{"formula": "hcp Re", "case": "(112̄0) facet, film 5.5 angstroms in thickness", "xc": "r²SCAN", "remark": "doubtful: it includes the strain energy of another functional's geometry", "surface energy [J/m2]": 3.33}